Crystal & Case & Method & Remark & Result \\
\hline
amorphous Ga-Zn oxide (Ga:Zn = 1:1) & Zn atom (neighbours O at 1.92, 1.95 and 1.97 Å; H at 1.63 Å; nearest metal Ga at 3.09 Å; 1.63 Å from the defect) at an O vacancy holding one H (charge -1; as H on metal; the missing O was bonded to 1 Ga and 3 Zn; nearest metals Zn at 1.7 Å, Zn at 1.9 Å, Ga at 2.2 Å, Zn at 2.6 Å and Ga at 3.2 Å) & LAK on r²SCAN geometries & such values missed their lab check; a learned potential made the glass; metals trap two of the electrons & QCC C_Q for Zn-67 -16.8 MHz; η (EFG) 0.29 \\
amorphous Ga-Zn mixed oxide with a molar Ga-to-Zn ratio of 1:2 & Zn atom (bonded to 3 O; to 4 O without the defect; 2.11 Å from the defect) at an O vacancy holding one H (charge -1; as H on metal; the missing O was bonded to 1 Ga and 3 Zn; nearest metals Zn at 1.3 Å, Ga at 1.7 Å, Zn at 2.0 Å, Zn at 2.1 Å and Zn at 3.2 Å) & r²SCAN & such values missed their lab check; a learned potential made the glass; it may ionize in a larger cell; metals trap two of the electrons, and in HSE06 such forms are almost never as stable as charge +1 & QCC C_Q for Zn-67 42.7 MHz; η (EFG) 0.79 \\
a-InGaZnO (In:Ga:Zn = 2:1:3) & Zn atom (bonded to 4 O; 3.42 Å from the defect) at an O vacancy holding two H (charge +2; as one H on metal and a hydroxyl; the missing O was bonded to 4 In; nearest metals In at 2.2 Å, In at 2.2 Å, In at 2.5 Å, Zn at 3.0 Å and In at 3.1 Å) & HSE06 on r²SCAN geometries & such values missed their lab check; a learned potential made the glass; includes a lasting rearrangement of the glass & QCC C_Q for Zn-67 34.9 MHz \\
amorphous Ga-Zn mixed oxide with a molar Ga-to-Zn ratio of 1:5 & Zn atom (bonded to 4 O; 3.59 Å from the defect) at interstitial H (charge -1; as H on metal; nearest metals Zn at 1.7 Å, Zn at 1.7 Å, Zn at 2.2 Å, Zn at 2.8 Å and Zn at 3.4 Å) & HSE06 on r²SCAN geometries & such values missed their lab check; a learned potential made the glass; usually not the lowest form at this charge; the sign means little, as η is near 1 & QCC C_Q for Zn-67 -7.4 MHz \\
amorphous In-Zn mixed oxide with a molar In-to-Zn ratio of 1:5 & Zn atom (bonded to 4 O; 3.58 Å from the defect) at an O vacancy holding two H (charge +2; as one H on metal and a hydroxyl; the missing O was bonded to 2 In and 2 Zn; nearest metals Zn at 1.9 Å, Zn at 1.9 Å, In at 2.6 Å, In at 2.9 Å and Zn at 3.3 Å) & HSE06 on r²SCAN geometries & such values missed their lab check; a learned potential made the glass & QCC C_Q for Zn-67 30.6 MHz \\
a-InGaZnO (In:Ga:Zn = 1:3:6) & Zn atom (bonded to 4 O at 1.90 to 2.32 Å), defect-free, quenched sample 8 & HSE06 on r²SCAN geometries & such values missed their lab check; a learned potential made the glass; the sign means little, as η is near 1 & QCC C_Q for Zn-67 31.8 MHz \\
amorphous Ga-Zn mixed oxide with a molar Ga-to-Zn ratio of 2:1 & Zn atom (bonded to 5 O; to 4 O without the defect; 2.62 Å from the defect) (the higher in coupling of 2 such) at interstitial H (charge +1; as a hydroxyl; nearest metals Ga at 2.3 Å, Zn at 2.6 Å, Zn at 2.6 Å, Ga at 3.0 Å and Zn at 3.3 Å) & r²SCAN & such values missed their lab check; a learned potential made the glass & QCC C_Q for Zn-67 33.6 MHz; η (EFG) 0.67 \\
amorphous In-Zn oxide (In:Zn = 1:2) & Zn atom (bonded to 4 O; 3.27 Å from the defect) at interstitial H (charge -1; as a hydroxyl; nearest metals Zn at 2.2 Å, Zn at 2.2 Å, Zn at 2.6 Å, In at 2.7 Å and In at 2.9 Å) & HSE06 on r²SCAN geometries & such values missed their lab check; a learned potential made the glass; it may ionize in a larger cell; metals trap two of the electrons, and in HSE06 such forms are almost never as stable as charge +1 & QCC C_Q for Zn-67 17.4 MHz \\